Computed values

Compound, Theory, Formation energy per atom [eV/atom]
wolframite indium niobate, r2SCAN, -2.5